Computed values

Calculations on the (101) surface of KFe2As2 (I4/mmm) (3.6 Å film) with DFT (PBEsol) yield a density of electronic states g(E) within roughly 0.2 eV on either side of the Fermi level of 0.630 states/eV per atom, a spin polarization near the Fermi level of -73.84 % and a largest atomic spin magnetic moment of 2.070 μ_B.
With MS2, we obtain for SnGe (Fmmm, no. 69) a density of electronic states g(E) within roughly 0.2 eV on either side of the Fermi level of 0.393 states/eV per atom and a mean Fermi velocity ⟨vF⟩ of 9.021 10⁵ m/s.
Calculations on the (110) surface of AuCu₂Al (Pmmm, no. 47) (thickness t = 4.4 Å) with revPBE yield a density of electronic states g(E) within roughly 0.2 eV on either side of the Fermi level of 0.310 states/eV per atom.
With DFT (PBEsol), we obtain for the (100) surface of Mo₄Re (C2/m, no. 12) (thickness t = 19.1 Å) a density of electronic states g(E) within roughly 0.2 eV on either side of the Fermi level of 0.849 states/eV per atom.
With DFT (PBE), we obtain for Hf₃ZrN₄ (Imm2, no. 44) a density of electronic states g(E) within roughly 0.2 eV on either side of the Fermi level of 0.252 states/eV per atom.
With DFT (PBE), we obtain for a (11-20) film of MgAl2 (about 7 Å thick ({110} on the underlying cubic axes)) (remark: doubtful) a density of electronic states g(E) within roughly 0.2 eV on either side of the Fermi level of 0.535 states/eV per atom.
Calculations on the (110) surface of TiTaRu₂ (P4/mmm, no. 123) (thickness t = 8.7 Å) with DFT (PBEsol) (remark: doubtful) yield a density of electronic states g(E) within roughly 0.2 eV on either side of the Fermi level of 0.723 states/eV per atom.
Calculations on the (112̄0) surface of hexagonal close-packed Pt (thickness t = 8.3 Å) with DFT (PBE) yield a density of electronic states g(E) within roughly 0.2 eV on either side of the Fermi level of 2.147 states/eV per atom.
With AM05, we obtain for the (101̄0) surface of MnFeTe₂ (P3̄m1, no. 164) (thickness t = 7.0 Å) a density of electronic states g(E) within roughly 0.2 eV on either side of the Fermi level of 0.928 states/eV per atom, a spin polarization near the Fermi level of -30.64 % and a largest atomic spin magnetic moment of 3.496 μ_B.
Calculations on the (11-20) surface of Ge2SiC (P3m1) (5.3 Å film) with DFT-LDA yield a density of electronic states g(E) within roughly 0.2 eV on either side of the Fermi level of 0.550 states/eV per atom.
With DFT (PBEsol), we obtain for the (110) surface of CsCl-type BeCo (thickness t = 10.9 Å) a density of electronic states g(E) within roughly 0.2 eV on either side of the Fermi level of 1.005 states/eV per atom, a spin polarization near the Fermi level of -50.89 % and a largest atomic spin magnetic moment of 0.891 μ_B.
With DFT (PBE), we obtain for the (100) surface of TiVO₄ (Cmmm, no. 65) (thickness t = 13.0 Å) a density of electronic states g(E) within roughly 0.2 eV on either side of the Fermi level of 0.273 states/eV per atom, a spin polarization near the Fermi level of 99.02 % and a largest atomic spin magnetic moment of 0.717 μ_B.